compound & case & theory & remark & plane-resolved DOS at E = E$_{F}$ in cation plane no. 1 [per eV per cation] & plane-resolved DOS at E = E$_{F}$ in cation plane no. 2 [per eV per cation] & plane-resolved DOS at E = E$_{F}$ in cation plane no. 3 [per eV per cation] & plane-resolved DOS at E = E$_{F}$ in cation plane no. 4 [per eV per cation] & plane-resolved DOS at E = E$_{F}$ in cation plane no. 5 [per eV per cation] & plane-resolved DOS at E = E$_{F}$ in cation plane no. 6 [per eV per cation] \\
\hline
a shorted capacitor of polar (Pca21) Hf0.5Zr0.5O2 (001) between Ti-ended TiN(111) electrodes & 8 cation planes thick, ordered alloy, rock-salt TiN strained to fit the film, abrupt single-domain model, polarization counted from cubic fluorite, with V in place of all the outermost cations and 1/2 O added for each outermost cation at its top interface, polarized away from the top interface, planes counted from the interface that the polarization points away from & r2SCAN+rVV10 & not checked against measurements; some inner layers became distorted & 2.0 & 0.052 & 0.0026 & 0.00018 & 0.00029 & 0.0055 \\